crystal, space group, functional, Au 5d orbital occupancy per atom, occupied Au 5d band center relative to the Fermi level [eV], Zn 3d orbital occupancy per atom, occupied Zn 3d band center relative to the Fermi level [eV]
Sr2Au7Zn, P-4m2, r2SCAN meta-GGA, 9.8, -4.47, 10, -7.47